Calculated properties

Q³ α-cristobalite SiO2(101) surface (4.9 SiOH nm⁻²), band of the symmetric C-H stretch of CH3 bonded to C (one mode per cell) at the reacting site after the step O-H* + Ru(EtCp)(dmpd) → O-Ru(EtCp)* + Hdmpd (dmpd = 2,4-dimethylpentadienyl), 1.6 nm² cell
functional: rev-vdW-DF2
remark: the product may have lower forms
mean internuclear distance r of the bonds taking part in the stretch: 1.102 Å

CH3(ads) on Mo5Si3(110) with Si termination
functional: r²SCAN+rVV10//rev-vdW-DF2
remark: the same calculation in rev-vdW-DF2 missed its lab check on binding energies
harmonic free energy of adsorption at 10 Pa and 200 °C: -0.99 eV
harmonic free energy of adsorption at 10 Pa and 300 °C: -0.74 eV
harmonic free energy of adsorption at 10 Pa and 400 °C: -0.49 eV

Si-O bond breaking by H2O, with assistance from H3PO4, in the water-solvated Si(OH)3-OSiF3 cluster model of SiO2, 3 further explicit waters, etchant at 1 mol/L, associative path
functional: LC-ωPBE-D3(BJ)/SMD//B3LYP-D4
remark: this method missed its lab check; the change with temperature is unreliable
per-bond log10 TST rate (rate in s⁻¹) for 1 M etchant at T = 80 °C: -1.0
per-bond log10 TST rate (rate in s⁻¹) for 1 M etchant at T = 160 °C: -0.6

rupture of the Si–N linkage upon OH⁻ attack on Si(NH2)(OH)2–NHSiH3 (a molecular model of silicon nitride) in aqueous media, 3 further explicit waters, etchant at 1 mol/L, associative path
functional: LC-ωPBE-D3(BJ)/SMD//B3LYP-D4
remark: this method missed its lab check
ΔG of the reactant complex vs. separated reactants (25 °C): 7.6 kJ mol⁻¹
relative Gibbs energy of TS1 (Si-O formation, 25 °C, separated reactants taken as zero): 50.9 kJ mol⁻¹
ΔG of the first intermediate (adduct) vs. separated reactants at 25 °C: 25.0 kJ mol⁻¹
ΔG(separated reactants → TS2) at 25 °C (H transfer): 40.3 kJ mol⁻¹
free energy of intermediate 2 (an adduct) with respect to the isolated reactants at 25 °C: 11.2 kJ mol⁻¹
ΔG(separated reactants → H-transfer TS3) at 25 °C: 10.0 kJ mol⁻¹

monoclinic (P21/c) ZrO2 with Si on 6.25% of the cation sites, clamped to the polar phase's (111) plane at 0% biaxial strain, in its own lowest orientation, one quasi-random Zr30Si2O64 cell
functional: r²SCAN+rVV10
remark: the monoclinic phase is strongly distorted
effective coordination number of silicon: 4.0
mean bond length of silicon atoms: 1.666 Å
effective coordination number of zirconium: 6.1
mean bond length of zirconium atoms: 2.126 Å
effective coordination number of oxygen: 2.9
mean bond length of oxygen atoms: 2.072 Å

amorphous Si3N4 with surface densities of 4.3 NH2 and 4.3 NH per nm², Mo(CO)6 adsorbed on a full inhibitor layer of pivalic acid (bound by tBuCOOH + NH2* → C5H9O2* + NH3; 3.4 per nm²), 1.16 nm² cell
functional: transition-state theory on optB88-vdW//r²SCAN+rVV10
remark: not checked against measurements; one patch of a glass that a learned potential made; the slab has a lower form; with estimated vibrations
decadic logarithm of the molecular desorption rate constant in s⁻¹ at 150 °C: 11.8
decadic logarithm of the molecular desorption rate constant in s⁻¹ at 250 °C: 12.7

intermediate of the gas-phase reaction Zr(N(CH3)2)4 + cyclo[NHSiH2NHSiH2] → Zr(NHSiH2NHSiH2N(CH3)2)(N(CH3)2)3, singlet, with both the old and the new bonds; second reactant: a molecular model of a silazane ring of two Si; surface modeled: silicon nitride
functional: ωB97X-D3(BJ)
zirconium–nitrogen distance for the bond that the reaction cleaves: 2.30 Å
MBO of the Zr–N bond that breaks in the reaction: 0.40
silicon–nitrogen distance for the bond that the reaction cleaves: 1.81 Å
MBO of the Si–N bond that breaks in the reaction: 0.85
Zr–N distance (bond formed in the reaction): 2.45 Å
zirconium-nitrogen bond order from Mayer analysis for the bond that the reaction forms: 0.32

a-InGaZnO4 at a low density of 4.75 g/cm³, H atom (neighbours In at 1.76 Å (which has 4 O); nearest O at 2.71 and 2.75 Å) at interstitial H (charge -1; as H on metal; nearest metals In at 1.8 Å, Ga at 2.7 Å, Zn at 2.8 Å, Ga at 3.1 Å and In at 3.3 Å)
functional: r²SCAN
remark: such values missed their lab check, which had only other elements; a learned potential made the glass; usually not the lowest form at this charge
²H quadrupole coupling C_Q (eQV_zz/h): 0.053 MHz
EFG tensor asymmetry: 0.10